Simulation summary

Calculations on Hf4Fe3Zn [P4/mmm] with DFT (PBEsol) yield a shear modulus (VRH average) of 70.99 GPa, an isotropic Young's modulus in the Voigt–Reuss–Hill (VRH) scheme of 186.4 GPa, a single-crystal elastic constant C11 of 281.8 GPa, a single-crystal elastic constant C12 of 114.4 GPa, a single-crystal elastic constant C13 of 114.7 GPa and a single-crystal elastic constant C33 of 243.8 GPa.
Calculations on Ca<sub>6</sub>Zn<sub>2</sub>N [Fm-3m, #225] with PET-OMat-S (machine-learned potential) yield a shear modulus (VRH average) of 11.80 GPa, an isotropic Young's modulus in the Voigt–Reuss–Hill (VRH) scheme of 31.40 GPa, a single-crystal elastic constant C11 of 37.66 GPa, a single-crystal elastic constant C12 of 27.49 GPa, a single-crystal elastic constant C44 of 20.50 GPa and a ν<sub>H</sub> of 0.331.
With PET-OMAD-S (machine-learned potential), we obtain for Al<sub>4</sub>BAs<sub>5</sub> [I-4m2, #119] a shear modulus (VRH average) of 42.32 GPa, an isotropic Young's modulus in the Voigt–Reuss–Hill (VRH) scheme of 107.0 GPa, a single-crystal elastic constant C11 of 137.6 GPa, a single-crystal elastic constant C12 of 30.36 GPa, a single-crystal elastic constant C13 of 54.91 GPa and a single-crystal elastic constant C33 of 127.1 GPa.
With PET-OMat-S (machine-learned potential), we obtain for La<sub>2</sub>Li<sub>3</sub>AlGa<sub>4</sub> [P-4m2, #115] a shear modulus (VRH average) of 25.14 GPa, an isotropic Young's modulus in the Voigt–Reuss–Hill (VRH) scheme of 64.64 GPa, a single-crystal elastic constant C11 of 86.92 GPa, a single-crystal elastic constant C12 of 19.57 GPa, a single-crystal elastic constant C13 of 43.99 GPa and a single-crystal elastic constant C33 of 63.09 GPa.
With Stillinger-Weber (force field), we obtain for Zn6S5Te [R3] a shear modulus (VRH average) of 29.88 GPa, an isotropic Young's modulus in the Voigt–Reuss–Hill (VRH) scheme of 79.49 GPa, a single-crystal elastic constant C11 of 122.3 GPa, a single-crystal elastic constant C12 of 59.68 GPa, a single-crystal elastic constant C13 of 54.05 GPa and a single-crystal elastic constant C33 of 121.3 GPa.
Calculations on ZnPbSSe [R3m, #160] with PET-OMAD-S (machine-learned potential) (remark: doubtful: the cell is unstable against strain in DFT) yield a shear modulus (VRH average) of 19.48 GPa, an isotropic Young's modulus in the Voigt–Reuss–Hill (VRH) scheme of 53.19 GPa, a single-crystal elastic constant C11 of 85.85 GPa, a single-crystal elastic constant C12 of 58.15 GPa, a single-crystal elastic constant C13 of 51.61 GPa and a single-crystal elastic constant C33 of 98.30 GPa.
With MACE-MPA-0 (machine-learned potential), we obtain for Si4AsN3O2 [Cc] (P1 order with 31% unlike pairs) a shear modulus (VRH average) of 58.99 GPa, an isotropic Young's modulus in the Voigt–Reuss–Hill (VRH) scheme of 148.3 GPa, a highest zone-center phonon frequency of the computed cell of 920.8 cm^-1, a total energy minus that of the P1 configuration in which 54% of pairs are unlike of -56.90 meV/atom, a ν<sub>H</sub> of 0.257 and a polycrystalline longitudinal sound velocity of 7.608 km/s.
Calculations on Pt<sub>4</sub>Cu<sub>2</sub>InGa [P4/mmm, #123] with PET-MAD-S 1.6 (machine-learned potential) yield a shear modulus (VRH average) of 59.00 GPa, an isotropic Young's modulus in the Voigt–Reuss–Hill (VRH) scheme of 158.8 GPa, a single-crystal elastic constant C11 of 267.0 GPa, a single-crystal elastic constant C12 of 119.4 GPa, a single-crystal elastic constant C13 of 145.0 GPa and a single-crystal elastic constant C33 of 199.8 GPa.
Calculations on Ti<sub>2</sub>CrCoPt<sub>2</sub>Al<sub>2</sub> [F222, #22] with PET-OMat-S (machine-learned potential) yield a shear modulus (VRH average) of 68.33 GPa, an isotropic Young's modulus in the Voigt–Reuss–Hill (VRH) scheme of 180.5 GPa, a highest zone-center phonon frequency of the computed cell of 349.9 cm^-1, a relative energy vs. P-4m2 ordering of 45.23 meV/atom, a ν<sub>H</sub> of 0.321 and a polycrystalline longitudinal sound velocity of 5.206 km/s.
With MACE-MPA-0 (machine-learned potential), we obtain for CdSr2O3 [C2/c] a shear modulus (VRH average) of 53.05 GPa, an isotropic Young's modulus in the Voigt–Reuss–Hill (VRH) scheme of 133.3 GPa, a highest zone-center phonon frequency of the computed cell of 423.5 cm^-1, a relative energy vs. Immm ordering of 0.485 meV/atom, a ν<sub>H</sub> of 0.257 and a polycrystalline longitudinal sound velocity of 5.305 km/s.
Calculations on Li<sub>2</sub>HgSiS<sub>2</sub>Se<sub>2</sub> [Fmm2, #42] with DFT (PBEsol) yield a shear modulus (VRH average) of 16.12 GPa, an isotropic Young's modulus in the Voigt–Reuss–Hill (VRH) scheme of 42.67 GPa, a ν<sub>H</sub> of 0.324, a polycrystalline longitudinal sound velocity of 3.740 km/s and an isotropic aggregate V<sub>S</sub> of 1.910 km/s.
Calculations on AuSb<sub>3</sub>O<sub>6</sub> [P2/m, #10] with DFT (PBEsol) yield a shear modulus (VRH average) of 24.37 GPa, an isotropic Young's modulus in the Voigt–Reuss–Hill (VRH) scheme of 66.41 GPa, a ν<sub>H</sub> of 0.363, a polycrystalline longitudinal sound velocity of 3.913 km/s, an isotropic aggregate V<sub>S</sub> of 1.816 km/s and a θ<sub>D</sub> from elastic constants of 248.1 K.
With PET-OMat-S (machine-learned potential), we obtain for TiTcNiAl [F-43m, #216] (same cell size and shape as TiTcPtAl) a shear modulus (VRH average) of 70.34 GPa, an isotropic Young's modulus in the Voigt–Reuss–Hill (VRH) scheme of 178.9 GPa, a single-crystal elastic constant C11 of 223.2 GPa, a single-crystal elastic constant C12 of 83.97 GPa, a single-crystal elastic constant C44 of 70.84 GPa and a ν<sub>H</sub> of 0.271.
Calculations on MnZn<sub>6</sub> [Cmmm, #65] with MACE-MPA-0 (machine-learned potential) yield a shear modulus (VRH average) of 36.67 GPa, an isotropic Young's modulus in the Voigt–Reuss–Hill (VRH) scheme of 93.96 GPa, a highest zone-center phonon frequency of the computed cell of 232.7 cm^-1, a ν<sub>H</sub> of 0.281, a polycrystalline longitudinal sound velocity of 4.212 km/s and an isotropic aggregate V<sub>S</sub> of 2.324 km/s.
Calculations on K<sub>2</sub>LiMnH<sub>6</sub> [P-3m1, #164] with PET-OMat-S (machine-learned potential) yield a shear modulus (VRH average) of 10.42 GPa, an isotropic Young's modulus in the Voigt–Reuss–Hill (VRH) scheme of 25.27 GPa, a single-crystal elastic constant C11 of 38.89 GPa, a single-crystal elastic constant C12 of 7.22 GPa, a single-crystal elastic constant C13 of -4.71 GPa and a single-crystal elastic constant C33 of 58.60 GPa.
Calculations on Pt3O8 [R-3] with MACE-MPA-0 (machine-learned potential) yield a shear modulus (VRH average) of 67.74 GPa, an isotropic Young's modulus in the Voigt–Reuss–Hill (VRH) scheme of 163.8 GPa, a single-crystal elastic constant C11 of 173.8 GPa, a single-crystal elastic constant C12 of 65.86 GPa, a single-crystal elastic constant C13 of 48.32 GPa and a single-crystal elastic constant C33 of 173.5 GPa.